First-principles data

Calculations on BaIr4Sn6 [I-42m] with DFT-r2SCAN yield a formation energy of -0.42 eV/atom.
With r2SCAN+rVV10, we obtain for C11H9ClN4OS2 [P-1] a formation energy of -0.01 eV/atom.
Calculations on C22H16F6O2S2 [P-1] with r2SCAN+rVV10 yield a formation energy of -0.35 eV/atom.
Calculations on Pd3Rh3Zr2 [Pmmm] with DFT-r2SCAN yield a formation energy of -0.76 eV/atom.
With r2SCAN+rVV10, we obtain for C30H32N2O2S2Si2 [P-1] a formation energy of -0.05 eV/atom.
With r2SCAN+rVV10, we obtain for Cl2Cs3I5Pb2 [I4/mmm] a formation energy of -1.40 eV/atom.
With r2SCAN+rVV10, we obtain for HInSSe [Cmc21] a formation energy of -0.50 eV/atom.
Calculations on Ho3K3Se8Zr [R-3m] with r2SCAN+rVV10 yield a formation energy of -1.95 eV/atom.
Calculations on CrRuV [Amm2] with DFT-r2SCAN yield a formation energy of -0.16 eV/atom.
Calculations on Ca4PdAl3 [Pmm2] with DFT-r2SCAN yield a formation energy of -0.38 eV/atom.
With r2SCAN+U+rVV10, we obtain for KYVBr6 [P-31c] a formation energy of -1.78 eV/atom.
With DFT-r2SCAN, we obtain for Ni3P2Zr [C2/m] a formation energy of -0.92 eV/atom.